When a 2D sheet of SnGeBi4Se8 (space group Cm) (1 monolayer) is calculated with HSEsol (remark: doubtful), the ionization potential is 6.0 eV.
We ran HSE06 on Rb2CaZn2Se2S2 (space group Cm) and found that its bulk modulus is 27 GPa.
We ran PBEsol on a (10-10) slab of AlZrMg (~14 Å thick, indexed on the ordered crystal's axes, outermost Al replaced by Si) (remark: doubtful: the average over energy may be far from the value at the Fermi level itself, and can even change the other way) and found that its density of states within about 0.2 eV of the Fermi level is 0.648 states/eV per atom.
We ran SevenNet-0 (machine-learned potential) on Zr5VRu4 (space group P4/mmm) (remark: not the ground state) and found that its bulk modulus is 170 GPa.